compound & symmetry & system & theory & result \\
\hline
monoclinic Rh-Pt-Al compound Rh$_{5}$PtAl$_{6}$ & C2/m, No. 12 & point defect Pb$_\text{Al}$ (next to 6 Al, 2 Pt and 6 Rh), substitution level 1/18 & HSE06 & substitutional energy 3.73 eV \\
cubic NiBiSe (nickel bismuth selenide) & P2$_{1}$3, No. 198 & (0 0 1) surface, thickness t = 12.3 Å & PBEsol & density of states N(E) averaged over approximately E$_{F}$ ± 0.2 eV 0.529 states/eV per atom \\
rhombohedral CdCrF$_{6}$ (cadmium chromium fluoride) & R$\bar{3}$, No. 148 & point defect H$_\text{i}^{0}$, calculated in a cell of 32 atoms & r²SCAN+rVV10 & total spin moment m$_{s}$ of the cell 9 μB; maximum atom-resolved spin moment 2.080 μB \\
Fe5Al8 & I-43m & Ti substituting for Fe (12-fold site), 1 in 10 & r2SCAN & density of states N(E) averaged over approximately E$_{F}$ ± 0.4 eV 0.435 states/eV per atom; near-E$_{F}$ spin polarization -26.31 %; total spin moment m$_{s}$ of the cell 18.37 μB; maximum atom-resolved spin moment 2.614 μB \\
orthorhombic W-Re-Mo-Sn compound W$_{2}$ReMoSn$_{2}$ & Cmcm, No. 63 & - & PBEsol & aggregate compressional wave velocity V$_{P}$ 4.608 km/s; transverse elastic wave velocity in the polycrystal 2.557 km/s; Debye temperature from elastic constants 322.4 K \\
Ti5IrGa2 & I4/mmm & - & r2SCAN & density of states N(E) averaged over approximately E$_{F}$ ± 0.2 eV 0.620 states/eV per atom \\
Ba2Au4Zn3Ga & P-4m2 & neutral Au-on-Zn antisite (5-fold site), 30-atom cell & PBEsol & density of states N(E) averaged over approximately E$_{F}$ ± 0.4 eV 0.457 states/eV per atom \\
tetragonal La-Ir-Au-Ga compound LaIrAuGa$_{2}$(1 0 0) slab & P4/nmm, No. 129 & thickness t = 4.3 Å & PBEsol & surface formation energy 1.10 J/m² \\